r²SCAN predicts that InPdRhLa (P3̄m1) has a mean atoms-in-molecules (AIM) basin volume for La of 21.7 Å³, a mean atoms-in-molecules (AIM) basin volume for Rh of 21.8 Å³, a mean atoms-in-molecules (AIM) basin volume for Pd of 22.1 Å³ and a mean atoms-in-molecules (AIM) basin volume for In of 20.9 Å³.
r²SCAN predicts that Al₃Ir₂NiZr₂Sc (Amm2) has an elastic constant C11 of 177 GPa, an elastic constant C12 of 135 GPa, an elastic constant C13 of 152 GPa, an elastic constant C22 of 225 GPa, an elastic constant C23 of 99.9 GPa and an elastic constant C33 of 226 GPa.
r²SCAN+rVV10 gives C₁₈H₁₆N₂S₄ (P2₁/c) an energy separation ΔE to the next valence band of 0.00 eV.
r²SCAN predicts that PdRhLaGe₂ (P4/nmm) has a resistivity × MFP, worst axis of 28.9 ×10⁻¹⁶ Ω m².
r²SCAN predicts that VS (P6₃/mmc) has an effective mass of electrons in the (001) plane of 6.8 m_e and an effective mass of electrons along the crystallographic c axis of 0.63 m_e.
r²SCAN gives Sc2CuAl (Amm2) an electric field gradient (EFG) V_zz at copper nuclei of 4.69 ×10²¹ V/m², a η of the EFG at Cu of 0.20, a size of the Cu NMR quadrupolar coupling C_Q of 25.0 MHz, a highest-frequency Cu NQR line of 12.6 MHz, an electric field gradient (EFG) V_zz at aluminum nuclei of 3.00 ×10²¹ V/m² and a η of the EFG at Al of 0.15.
r²SCAN predicts that Mo₃Ti₅ (Pmm2) has a plasma frequency of 4.41 eV, a Fermi velocity v_F (rms) of 2.93 ×10⁵ m/s, a ρ_0 × λ of 8.00 ×10⁻¹⁶ Ω m², a smallest principal plasma frequency of 3.39 eV, a ħω_p (max) of 5.15 eV and a product of resistivity and electron mean free path along the most favourable axis of 5.82 ×10⁻¹⁶ Ω m².
r²SCAN gives La6NiSn2 (Fm-3m) a CIE 1976 lightness of 75, a CIELAB a* (+ red, − green) of 7, a colour coordinate b* of 0.00 and a chroma in the CIE L*a*b* colour space of 7.
r²SCAN+U gives Na3LiCoTeO6 (C2) a hole effective density of states (Nv) at room temperature of 8.9e+20 per cm³, an E(VB) − E(VB−1) in the spin channel of the valence-band maximum of 0.03 eV and an E_VBM − E_VBM(opposite spin) of 0.09 eV.
r²SCAN gives the 121Sb Mössbauer spectrum of CeLiSbO (P4/nmm) a Sb isomer shift δ (vs. InSb) of 0.48 mm/s, a Sb quadrupole coupling constant of 8.29 mm/s, an electric field gradient (EFG) V_zz at antimony nuclei of -18.9 ×10²¹ V/m² and a η of the EFG at Sb of 0.95.
r²SCAN gives Cu₆BaTe₆S (P2) a compression modulus of 54 GPa.
r²SCAN predicts that AlY₄S₃ (Cmmm) has a volume per atom of 22.7 A^3/atom.